With r2SCAN with independent particles and HSE06's gap, we obtain for Tl4As2S5 in Cm, no. 8 a polarization anisotropy of the absorption onset of 0.20 eV, an ion-clamped dielectric constant within the independent-particle approximation (IPA) of 8.82, a photovoltaic efficiency limit for an absorber thickness of 500 nm of 18.4 % and an optical absorption coefficient α at 589 nm of 7.74 per μm.
With r2SCAN+rVV10, we obtain for a (110) slab of Sc2OsZn in Fm-3m, no. 225 a work function φ of 3.91 eV.